Computed values

## tetragonal magnesium silver indium sulfide Mg<sub>2</sub>AgInS<sub>4</sub> in I-42m, #121
r²SCAN+rVV10 results
theoretical max. energy gap near E<sub>F</sub>: 2.202 eV
theoretical energy separation between the highest filled and lowest empty states: 2.202 eV